DFT (r2SCAN) gives the vacancy–boron complex (VC–BC) in 4H-SiC in P63mc, hexagonal (energetically preferred configuration in each charge state) (remark: not checked against measurements) a relaxation volume in charge state -1 with the Fermi level at the valence band maximum of 3.0 Å^3, a relaxation volume of the defect with charge -1, electron chemical potential at the CBM of 2.6 Å^3, a change in formation energy per unit tensile biaxial strain in the (001) plane for charge state -1 with the Fermi level at the valence band maximum of -14 meV/%, a strain sensitivity of the defect formation energy under [100] uniaxial tensile stress, signed minimum over orientations (q = -1, Fermi level at VBM) of -81 meV/% and a maximum strain derivative of the defect formation energy over orientations, uniaxial tension along [100], charge state -1, Fermi level at the VBM of 131 meV/%.

DD-r2SCAN predicts that the vacancy–magnesium complex (VO–MgHf) in monoclinic HfO2 (energetically preferred configuration in each charge state) (remark: not checked against measurements) has a relaxation volume in charge state -2 with the Fermi level at the valence band maximum of 1.4 Å^3, a relaxation volume of the defect with charge -2, electron chemical potential at the CBM of -1.1 Å^3, a change in formation energy per unit tensile biaxial strain in the (001) plane for charge state -2 with the Fermi level at the valence band maximum of -54 meV/% and a formation energy change per unit tensile strain under [100] uniaxial stress, q = -2, EF at the valence band maximum of -93 meV/%.

DFT (r2SCAN) gives a zinc interstitial (Zn_i) in diamond cubic Si in Fd-3m, cubic (energetically preferred configuration in each charge state) a relaxation volume in charge state +1 with the Fermi level at the valence band maximum of 10.2 Å^3, a relaxation volume of the defect with charge +1, electron chemical potential at the CBM of 7.4 Å^3, a change in formation energy per unit tensile biaxial strain in the (001) plane for charge state +1 with the Fermi level at the valence band maximum of -78 meV/% and a formation energy change per unit tensile strain under [110] uniaxial stress, q = +1, EF at the valence band maximum of -37 meV/%.

hybrid DFT (HSE06) predicts that the nitrogen–phosphorus complex (N_i–P_N) in wurtzite GaN in P63mc, hexagonal (energetically preferred configuration in each charge state) (remark: not checked against measurements) has a relaxation volume in charge state +1 with the Fermi level at the valence band maximum of 18.3 Å^3, a relaxation volume of the defect with charge +1, electron chemical potential at the CBM of 24.4 Å^3, a change in formation energy per unit tensile biaxial strain in the (001) plane for charge state +1 with the Fermi level at the valence band maximum of -450 meV/%, a strain sensitivity of the defect formation energy under [100] uniaxial tensile stress, signed minimum over orientations (q = +1, Fermi level at VBM) of -204 meV/% and a maximum strain derivative of the defect formation energy over orientations, uniaxial tension along [100], charge state +1, Fermi level at the VBM of -83 meV/%.